Simulation summary

PBE0-D3(BJ)/SMD//B3LYP-D4 predicts that the aqueous reaction of HF with SiF₃–N(SiH₃)₂ (a molecular model of silicon nitride) to cleave the Si–N linkage (6 additional explicit water molecules, 1 M etchant, associative mechanism) (remark: this method missed its lab check) has a Gibbs free energy of the fourth intermediate (adduct) relative to the separated reactants at 25 °C of -13.6 kJ/mol, a Gibbs energy at 25 °C of the fifth transition state, in which the silicon–nitrogen bond breaks, measured from the separate reactants of -0.7 kJ/mol and a G(product complex) − G(separated reactants) at 25 °C of -24.5 kJ/mol.